First-principles data

| compound | symmetry | case | theory | Bader charge on Rh for defect charge state q = +2 [e] | Bader charge on Rh for defect charge state q = +1 [e] | Bader charge on Rh for defect charge state q = -2 [e] |
|---|---|---|---|---|---|---|
| Ga7AlAs8 | F-43m | Rh on Al's site, an ordered alloy | r²SCAN | -0.05 | -0.05 | -0.16 |